Relaxed structures from a DFT study of the step Ru(dmbd)(CO)3 → Ru(dmbd)(CO)2* + CO* (dmbd = 2,3-dimethylbutadiene) on bare Mo(110)

They can include metastable forms, forms that only their symmetry keeps from distorting, and reference structures, such as a clean host or a free molecule. Many lattices were held, and may come from another functional. Learned potentials proposed many of the starting structures, and made any amorphous part.

A slab (9 C, 10 H, 64 Mo, 3 O and 1 Ru atoms), relaxed in r2SCAN+rVV10 with the first 32 atoms held:
87
Lattice="10.8912 0 0 -3.6304 10.2683 0 0 0 22" pbc="T T F"
Mo 0.908 1.284 4.75
Mo 3.63 1.284 4.75
Mo 6.353 1.284 4.75
Mo 9.076 1.284 4.75
Mo 0 3.851 4.75
Mo 2.723 3.851 4.75
Mo 5.446 3.851 4.75
Mo 8.168 3.851 4.75
Mo -0.908 6.418 4.75
Mo 1.815 6.418 4.75
Mo 4.538 6.418 4.75
Mo 7.261 6.418 4.75
Mo -1.815 8.985 4.75
Mo 0.908 8.985 4.75
Mo 3.63 8.985 4.75
Mo 6.353 8.985 4.75
Mo 0 0 6.973
Mo 2.723 0 6.973
Mo 5.446 0 6.973
Mo 8.168 0 6.973
Mo -0.908 2.567 6.973
Mo 1.815 2.567 6.973
Mo 4.538 2.567 6.973
Mo 7.261 2.567 6.973
Mo -1.815 5.134 6.973
Mo 0.908 5.134 6.973
Mo 3.63 5.134 6.973
Mo 6.353 5.134 6.973
Mo -2.723 7.701 6.973
Mo 0 7.701 6.973
Mo 2.723 7.701 6.973
Mo 5.446 7.701 6.973
Mo 6.388 1.327 9.149
Mo 0.924 1.262 9.222
Mo 3.633 1.273 9.222
Mo 9.068 1.299 9.228
Mo 0.021 3.83 9.216
Mo 2.707 3.814 9.161
Mo 5.44 3.877 9.184
Mo 8.179 3.889 9.181
Mo -0.92 6.386 9.171
Mo 1.813 6.409 9.228
Mo 4.53 6.444 9.206
Mo 7.24 6.43 9.233
Mo 0.889 8.946 9.157
Mo -1.828 8.956 9.192
Mo 3.645 8.978 9.207
Mo 6.329 9.01 9.205
Mo 1.849 10.244 11.21
Mo 10.885 0.014 11.321
Mo -0.843 2.569 11.302
Mo -1.757 5.133 11.301
Mo 0.912 5.098 11.303
Mo -2.691 7.7 11.288
Mo -0.027 7.712 11.348
Mo 1.887 2.532 11.403
Mo 4.545 2.647 11.372
Mo 7.215 2.673 11.364
Mo 3.634 5.121 11.363
Mo 6.459 5.135 11.407
Mo 5.34 7.805 11.404
Mo -0.972 10.229 11.429
Mo 8.207 0.019 11.462
Mo 2.685 7.724 11.479
C 6.009 1.459 12.725
C 4.726 6.083 12.715
C 0.639 9.271 12.77
O 7.286 1.375 13.117
O 5.831 6.467 13.226
O 1.13 8.107 13.169
Ru 4.187 0.905 13.417
H 1.414 0.919 14.475
H 1.635 3.262 14.501
H 3.193 4.068 14.729
C 2.435 0.766 14.811
C 3.19 1.93 15.134
C 2.543 3.281 15.113
H 5.251 3.786 15.055
C 5.083 0.41 15.333
H -1.026 10.091 15.32
H 6.162 0.283 15.353
C 4.587 1.751 15.404
H 6.537 2.628 15.424
C 5.507 2.909 15.651
H 0.892 9.847 15.747
H 2.242 3.552 16.132
H 5.463 3.195 16.708

A slab (9 C, 10 H, 64 Mo, 3 O and 1 Ru atoms), relaxed in rev-vdW-DF2 with the first 32 atoms held:
87
Lattice="10.8912 0 0 -3.6304 10.2683 0 0 0 22" pbc="T T F"
Mo 0.908 1.284 4.75
Mo 3.63 1.284 4.75
Mo 6.353 1.284 4.75
Mo 9.076 1.284 4.75
Mo 0 3.851 4.75
Mo 2.723 3.851 4.75
Mo 5.446 3.851 4.75
Mo 8.168 3.851 4.75
Mo -0.908 6.418 4.75
Mo 1.815 6.418 4.75
Mo 4.538 6.418 4.75
Mo 7.261 6.418 4.75
Mo -1.815 8.985 4.75
Mo 0.908 8.985 4.75
Mo 3.63 8.985 4.75
Mo 6.353 8.985 4.75
Mo 0 0 6.973
Mo 2.723 0 6.973
Mo 5.446 0 6.973
Mo 8.168 0 6.973
Mo -0.908 2.567 6.973
Mo 1.815 2.567 6.973
Mo 4.538 2.567 6.973
Mo 7.261 2.567 6.973
Mo -1.815 5.134 6.973
Mo 0.908 5.134 6.973
Mo 3.63 5.134 6.973
Mo 6.353 5.134 6.973
Mo -2.723 7.701 6.973
Mo 0 7.701 6.973
Mo 2.723 7.701 6.973
Mo 5.446 7.701 6.973
Mo 6.389 1.329 9.142
Mo 0.889 8.944 9.15
Mo 0.925 1.263 9.218
Mo 3.636 1.272 9.223
Mo 9.068 1.297 9.224
Mo 0.022 3.829 9.209
Mo 2.708 3.814 9.156
Mo 5.44 3.879 9.179
Mo 8.18 3.891 9.176
Mo -0.92 6.385 9.167
Mo 1.814 6.411 9.225
Mo 4.529 6.444 9.202
Mo 7.238 6.431 9.228
Mo -1.828 8.958 9.185
Mo 3.645 8.978 9.208
Mo 6.329 9.011 9.2
Mo 1.851 10.245 11.206
Mo -0.004 0.011 11.321
Mo -0.842 2.57 11.297
Mo -1.755 5.131 11.297
Mo 0.912 5.093 11.298
Mo -2.693 7.701 11.281
Mo -0.027 7.71 11.337
Mo 1.886 2.531 11.398
Mo 4.545 2.65 11.367
Mo 7.222 2.67 11.353
Mo 3.63 5.12 11.355
Mo 6.457 5.138 11.4
Mo 5.346 7.802 11.4
Mo -0.978 10.227 11.422
Mo 8.209 0.022 11.459
Mo 2.686 7.716 11.479
C 6.013 1.457 12.715
C 4.724 6.085 12.712
C 0.638 9.272 12.752
O 7.299 1.377 13.114
O 5.835 6.467 13.234
O 1.131 8.097 13.161
Ru 4.179 0.914 13.41
H 1.4 0.919 14.458
H 1.617 3.278 14.502
H 3.185 4.089 14.742
C 2.426 0.767 14.803
C 3.181 1.938 15.133
C 2.531 3.291 15.121
H 5.251 3.808 15.085
C 5.078 0.408 15.331
H -1.041 10.087 15.323
H 6.165 0.276 15.35
C 4.583 1.756 15.408
H 6.546 2.634 15.441
C 5.507 2.913 15.671
H 0.883 9.838 15.747
H 2.225 3.558 16.151
H 5.462 3.187 16.741

A slab (9 C, 10 H, 64 Mo, 3 O and 1 Ru atoms), relaxed in PBEsol with the first 32 atoms held:
87
Lattice="10.8912 0 0 -3.6304 10.2683 0 0 0 22" pbc="T T F"
Mo 0.908 1.284 4.75
Mo 3.63 1.284 4.75
Mo 6.353 1.284 4.75
Mo 9.076 1.284 4.75
Mo 0 3.851 4.75
Mo 2.723 3.851 4.75
Mo 5.446 3.851 4.75
Mo 8.168 3.851 4.75
Mo -0.908 6.418 4.75
Mo 1.815 6.418 4.75
Mo 4.538 6.418 4.75
Mo 7.261 6.418 4.75
Mo -1.815 8.985 4.75
Mo 0.908 8.985 4.75
Mo 3.63 8.985 4.75
Mo 6.353 8.985 4.75
Mo 0 0 6.973
Mo 2.723 0 6.973
Mo 5.446 0 6.973
Mo 8.168 0 6.973
Mo -0.908 2.567 6.973
Mo 1.815 2.567 6.973
Mo 4.538 2.567 6.973
Mo 7.261 2.567 6.973
Mo -1.815 5.134 6.973
Mo 0.908 5.134 6.973
Mo 3.63 5.134 6.973
Mo 6.353 5.134 6.973
Mo -2.723 7.701 6.973
Mo 0 7.701 6.973
Mo 2.723 7.701 6.973
Mo 5.446 7.701 6.973
Mo 6.391 1.335 9.114
Mo 2.707 3.809 9.132
Mo -0.922 6.384 9.142
Mo 0.888 8.942 9.122
Mo 0.925 1.261 9.195
Mo 3.638 1.271 9.2
Mo 9.068 1.3 9.2
Mo 0.024 3.828 9.187
Mo 5.441 3.881 9.156
Mo 8.18 3.894 9.154
Mo 1.814 6.409 9.202
Mo 4.53 6.445 9.171
Mo 7.238 6.434 9.204
Mo -1.828 8.956 9.162
Mo 3.644 8.978 9.183
Mo 6.329 9.013 9.175
Mo -0.84 2.572 11.243
Mo -1.759 5.134 11.241
Mo 0.911 5.09 11.244
Mo -2.691 7.704 11.228
Mo 1.851 10.248 11.153
Mo -0.004 0.014 11.265
Mo 1.893 2.525 11.346
Mo 4.552 2.648 11.322
Mo 7.22 2.672 11.304
Mo 3.628 5.115 11.299
Mo 6.447 5.148 11.348
Mo -0.024 7.711 11.286
Mo 5.345 7.805 11.342
Mo 8.203 0.031 11.4
Mo 2.684 7.712 11.424
Mo -0.976 10.222 11.376
C 6.01 1.455 12.646
C 4.72 6.104 12.623
C 0.649 9.271 12.672
O 7.299 1.376 13.033
O 5.839 6.479 13.139
O 1.142 8.092 13.073
Ru 4.187 0.9 13.342
H 1.412 0.872 14.337
H 1.638 3.242 14.36
C 2.438 0.726 14.695
H 3.187 4.057 14.705
C 3.174 1.903 15.044
C 2.518 3.245 15.031
H 5.209 3.786 15.108
C 5.059 0.374 15.244
H -1.029 10.048 15.224
H 6.147 0.241 15.278
C 4.568 1.72 15.338
H 6.522 2.604 15.376
C 5.484 2.863 15.642
H 0.856 9.801 15.652
H 2.151 3.487 16.047
H 5.462 3.08 16.727
